First-principles data

## 4H-silicon carbide (space group P6_3mc, No. 186), magnesium–carbon defect pair (Mg(Si)–C(i)), 4H polytype, charge +1, spin 1/2, on the quasi-cubic site of Si, about Cs symmetry, nucleus: Si with 4 C at 1.87 to 1.95 Å, 3.04 Å from the atom with the most spin, mean of 2 alike
PBEsol on HSE06 geometries results
∫(ρ↑ − ρ↓) dV over the atom's Voronoi cell: 0.016 electrons

## monoclinic hafnium dioxide (space group P2_1/c, No. 14), carbon–titanium defect pair (CO–TiHf), charge +1, spin 1/2, on the O site with 3 Hf at a mean 2.08 Å, about C1 symmetry, nucleus: Hf with 6 O at 2.03 to 2.24 Å and 1 C at 2.68 Å, 2.68 Å from the atom with the most spin
DD-PBE0 on HSE06 geometries results
remark: this charge is never the stable one
∫(ρ↑ − ρ↓) dV over the atom's Voronoi cell: 0.016 electrons